DFT results

## K4InBrCl4 (Cm)
r2SCAN+D3(BJ) results
remark: doubtful: it includes the strain energy of another functional's geometry
enthalpy of mixing ΔH_mix from the I4/m end members K4InBr5 and K4InCl5: 3.929 meV atom⁻¹